Compound	System	Method	Remark	Result
Al–F bond cleavage in Al(CH3CH(CH2)CH3)F* to give Al(CH3CH(CH2)CH3)* + F* on Al-terminated γ-TiAl(110)	-	rev-vdW-DF2	this method missed its lab check	energy barrier for the surface reaction from the adsorbed initial state 0.41 eV
CH3OH* dissociation to CH2OH* + H* at the (111) surface of iridium	-	r2SCAN+rVV10//rev-vdW-DF2	the same calculation in rev-vdW-DF2 missed its lab check	energy barrier for the surface reaction from the adsorbed initial state 0.75 eV; apparent activation energy relative to the gas-phase reactant -0.15 eV
surface decomposition of CH2NH* to CHNH* + H* on the Si termination of TiSi2(111) in the C54 phase	-	rev-vdW-DF2	this method missed its lab check	energy barrier for the surface reaction from the adsorbed initial state 0.79 eV; apparent activation energy relative to the gas-phase reactant -0.98 eV
reaction Zr(N(CH3)2)4* → Zr(CH3NCH2)(N(CH3)2)3* + H* on Si-terminated ZrSi2(021) (axes c < a < b)	-	rev-vdW-DF2	this method missed its lab check	energy barrier for the surface reaction from the adsorbed initial state 0.91 eV; apparent activation energy relative to the gas-phase reactant -1.37 eV
the reaction NH2* → NH* + H* on Mo(110) precovered with 7.1 NH per nm²	1.12 nm² cell	rev-vdW-DF2	this method missed its lab check on clean surfaces' barriers; the layer has a lower arrangement that the search missed; the barrier may be too high, as the path starts above the reactants' lowest state; the layer rearranges into a lower form than its reference; the search may have missed a lower arrangement of the layer	energy barrier for the surface reaction from the adsorbed initial state 0.60 eV; change in transition-state energy from the clean surface, with both energies relative to the gas 0.31 eV
reaction Ru(Me-amd)(CO)2* → Ru(Me-amd)(CO)* + CO* on Ru/Si-terminated CsCl-type RuSi(110)	Me-amd: N,N'-dimethylacetamidinate	RPBE//rev-vdW-DF2	-	energy barrier for the surface reaction from the adsorbed initial state 0.53 eV
reaction Rh(C2H4)2(Cp)* → Rh(C2H4)(Cp)* + C2H4* on Rh(111) precovered with 1.9 (Cp) per nm²	slab cell with a surface area of 1.57 nm²	r2SCAN+rVV10//rev-vdW-DF2	the same calculation in rev-vdW-DF2 missed its lab check on clean surfaces' barriers; only an estimate, as no saddle converged; the slab's lower magnetic state isn't used	energy barrier for the surface reaction from the adsorbed initial state 1.19 eV; change in transition-state energy from the clean surface, with both energies relative to the gas 0.09 eV
Al(CH3)3(ads) → Al(CH3)2(ads) + CH3(ads) on θ-CuAl2(001) (Al-terminated, Cu precoverage 21.9 nm⁻²)	slab cell with a surface area of 1.46 nm²	RPBE//rev-vdW-DF2	the surface itself rearranges; the layer rearranges into a lower form than its reference; an adsorbed state may be short-lived; the layer has a lower arrangement that the search missed; the barrier may be too high, as the path starts above the reactants' lowest state; counts from the reactant's rearranged layer; the top may be too high, as its layer is in a higher form than the reactant's; the layer is metastable	energy barrier for the surface reaction from the adsorbed initial state 0.78 eV
CH3NH* dissociation to CH2NH* + H* at the (10-11) surface of ruthenium	-	optB88-vdW//rev-vdW-DF2	the same calculation in rev-vdW-DF2 missed its lab check	energy barrier for the surface reaction from the adsorbed initial state 0.65 eV
Hf(NH)Br2* dissociation to Hf(NH)Br* + Br* on the HfN(100) surface exposing both Hf and N	-	r2SCAN+rVV10//rev-vdW-DF2	the same calculation in rev-vdW-DF2 missed its lab check; the program warned about an electronic state	energy barrier for the surface reaction from the adsorbed initial state 0.34 eV
Mo(NH2)(CO)* → Mo(CO)* + NH2* on the Mo/N-terminated β-Mo2N(001) surface	-	optB88-vdW//rev-vdW-DF2	the same calculation in rev-vdW-DF2 missed its lab check	energy barrier for the surface reaction from the adsorbed initial state 1.05 eV
Al(CH3)ClF_ads → Al(CH3)Cl_ads + F_ads on aluminum-terminated Al3Ta(110)	-	RPBE//rev-vdW-DF2	the top lies below the separated reactants or products	energy barrier for the surface reaction from the adsorbed initial state 0.59 eV; apparent activation energy relative to the gas-phase reactant -0.70 eV
the reaction SiCl2I2* → SiCl2I* + I* on Si-terminated hexagonal MoSi2(10-11)	-	RPBE//rev-vdW-DF2	the surface itself rearranges; the reactant is unbound in this method, so this means little	energy barrier for the surface reaction from the adsorbed initial state 0.80 eV
the reaction Al(N(CH3)2)3F* → Al(N(CH3)2)3* + F* on Al-terminated Al3Ti(110)	-	rev-vdW-DF2	this method missed its lab check	energy barrier for the surface reaction from the adsorbed initial state 0.58 eV
reaction HCl* → Cl* + H* on Al/Sc-terminated Al3Sc(111) precovered with 8.6 Cl per nm²	slab cell with a surface area of 1.16 nm²	rev-vdW-DF2	this method missed its lab check on clean surfaces' barriers	energy barrier for the surface reaction from the adsorbed initial state 0.32 eV; Ea,rev (from separately adsorbed products) 1.71 eV; apparent activation energy relative to the gas-phase reactant 0.14 eV
the reaction CH3CHCHC* → CH2CHCHC* + H* on Si-terminated CoSi2(111)	-	r2SCAN+rVV10//rev-vdW-DF2	the same calculation in rev-vdW-DF2 missed its lab check	energy barrier for the surface reaction from the adsorbed initial state 1.27 eV
rearrangement of adsorbed Ta(NH)F2 to adsorbed Ta(HF)NF on the N-terminated (10-11) surface of ε-TaN	-	rev-vdW-DF2	this method missed its lab check	energy barrier for the surface reaction from the adsorbed initial state 2.12 eV
reaction NiCp(NO)* → Ni(NO)* + (Cp)* on Al/Ni-terminated NiAl(110)	-	rev-vdW-DF2	this method missed its lab check	energy barrier for the surface reaction from the adsorbed initial state 1.62 eV; apparent activation energy relative to the gas-phase reactant -0.48 eV
reaction Me-amd* → CH3NC(CH2)NCH3* + H* on Si-terminated NiSi2(111)	Me-amd: N,N'-dimethylacetamidinate	r2SCAN+rVV10//rev-vdW-DF2	the same calculation in rev-vdW-DF2 missed its lab check	energy barrier for the surface reaction from the adsorbed initial state 1.03 eV
SiH2Br* dissociation to SiHBr* + H* at the (110) surface of tungsten	-	RPBE//rev-vdW-DF2	-	energy barrier for the surface reaction from the adsorbed initial state 0.03 eV
Co(CO)4* fragmentation step giving Co(CO)3* + CO* on an Co(0001) slab	-	r2SCAN+rVV10//rev-vdW-DF2	the same calculation in rev-vdW-DF2 missed its lab check; a ligand is bound by another atom than usual; its magnetic state may differ from rev-vdW-DF2's; it probably has a faster way to split; further bonds break past the saddle	energy barrier for the surface reaction from the adsorbed initial state 0.13 eV
splitting of CH3N(CH)CH2* into CH3NCH* + CH2* on the mixed aluminum/iridium-terminated IrAl(110) surface	-	RPBE//rev-vdW-DF2	-	energy barrier for the surface reaction from the adsorbed initial state 1.32 eV
reaction (Cp)* → CHCHCHCHCH* on Si-terminated NbSi2(10-12)	-	r2SCAN+rVV10//rev-vdW-DF2	the same calculation in rev-vdW-DF2 missed its lab check	energy barrier for the surface reaction from the adsorbed initial state 1.27 eV
elementary step cyclo[CH(SiCl)CHCHCHCH]_ads → Cp_ads + SiCl_ads at the cobalt/silicon-terminated CoSi(100) surface	-	r2SCAN+rVV10//rev-vdW-DF2	the same calculation in rev-vdW-DF2 missed its lab check; the slab's lower magnetic state isn't used	energy barrier for the surface reaction from the adsorbed initial state 0.79 eV
the reaction CO* → C* + O* on Ni-terminated δ-Ni2Si(100) (axes b < a < c)	-	RPBE//rev-vdW-DF2	the surface itself rearranges; a much lower path may exist	energy barrier for the surface reaction from the adsorbed initial state 2.73 eV; apparent activation energy relative to the gas-phase reactant 1.23 eV
CH2C* dissociation to CHC* + H* over Si-terminated TiSi(210) (lattice constants b < c < a)	-	rev-vdW-DF2	this method missed its lab check	energy barrier for the surface reaction from the adsorbed initial state 1.02 eV
decomposition step of surface-bound cyclic CH(SiCl)CHCHCHCH to cyclic CH(Si)CHCHCHCH plus adsorbed Cl on Ni/Si-terminated NiSi(111)	-	RPBE//rev-vdW-DF2	-	energy barrier for the surface reaction from the adsorbed initial state 0.44 eV
reaction Ru(Cp)* → Ru(cyclo[CCHCHCHCH])* + H* on Al-terminated RuAl(100)	-	rev-vdW-DF2	this method missed its lab check	energy barrier for the surface reaction from the adsorbed initial state 2.27 eV
reaction Al(acac)* → Al* + acac* on Al/Co-terminated CoAl(110)	acac: acetylacetonate	r2SCAN+rVV10//rev-vdW-DF2	the same calculation in rev-vdW-DF2 missed its lab check; the slab's lower magnetic state isn't used	energy barrier for the surface reaction from the adsorbed initial state 1.93 eV
splitting of CH3CCH2* into CH3* + CH2C* on the mixed nitrogen/titanium-terminated TiN(100) surface	-	rev-vdW-DF2	this method missed its lab check	energy barrier for the surface reaction from the adsorbed initial state 1.44 eV
decomposition CH2NH2* → CHNH2* + H* over MnP-structured RhSi (011), Si termination, axes b < a < c	-	r2SCAN+rVV10//rev-vdW-DF2	the same calculation in rev-vdW-DF2 missed its lab check	energy barrier for the surface reaction from the adsorbed initial state 0.88 eV
CH2NCH* dissociation to CH2N* + CH* on Si-terminated WSi2(112) (tetragonal phase)	-	r2SCAN+rVV10//rev-vdW-DF2	the same calculation in rev-vdW-DF2 missed its lab check; the barrier may be too low, as DFT didn't follow the whole path	energy barrier for the surface reaction from the adsorbed initial state 1.48 eV